PBEsol + Boltzmann transport with a constant relaxation time run on LaIrP (I4₁md, tetragonal), r2SCAN structure (remark: the same calculation in r2SCAN missed its lab check on Hall coefficients for a constant mean free path; a component's sign depends on the scattering that is assumed) finished: normal Hall coefficient at 295 K (low field along a, negative for n-type conduction) = 1.71 ×10⁻¹⁰ m³/C, ordinary weak-field Hall coefficient at 295 K with the field along the c axis (negative for electron-like carriers) = -0.905 ×10⁻¹⁰ m³/C, direction-averaged initial slope dρ_H/dB of the ordinary Hall resistivity at 295 K (negative if electron-like) = 0.836 ×10⁻¹⁰ m³/C
rev-vdW-DF2 run on Ir(C₂H₄)₂(ads) on Ir(211) (remark: this method missed its lab check) finished: E_form (ref. Ir(s), CH₄(g), H₂(g)) = 1.91 eV